Simulation summary

| Crystal | Symmetry | Case | Method | Remark | Highest zone-center phonon [cm-1] |
|---|---|---|---|---|---|
| Hg2SnGeAs4 | I-42m | - | r2SCAN | without LO-TO splitting | 252 |
| Ti4Al3 | P6/mmm | +3% shear strain between [1-100] and [0001] | HSE06 | without LO-TO splitting | 502 |
| KNaZnS2 | C2/c | - | PBEsol | without LO-TO splitting | 331 |
| FeCoNi2 | P4/mmm | +2% biaxial strain in the (001) plane, other dimensions held | MACE-MPA-0 (machine-learned potential) | without LO-TO splitting | 230 |
| InGaAlN3 | P6_3mc | - | PBEsol | without LO-TO splitting | 772 |
| VWCuPt | Pmmm | - | HSE12s | without LO-TO splitting | 254 |
| FePdPt2 | P4/mmm | -0.75% uniaxial deformation along [110] | N12 | without LO-TO splitting | 212 |
| YRh2Sn | I4/mmm | +1.5% shear strain between [110] and [001] | PET-OMAD-S (machine-learned potential) | without LO-TO splitting | 209 |
| RhAg4 | I4/m | +1.2% uniaxial deformation along [001] | PET-OMat-S (machine-learned potential) | without LO-TO splitting | 164 |
| SrCuAsF | P4/nmm | applied [100]–[001] shear of +3.38% | PBEsol | without LO-TO splitting | 290 |
| Co3PdMn4 | Im-3m | using the Co3NiMn4 cell parameters | PET-OMat-S (machine-learned potential) | without LO-TO splitting | 352 |
| Heusler Fe2MnGa | - | - | HSE12s | not the ground state; doubtful; without LO-TO splitting | 201 |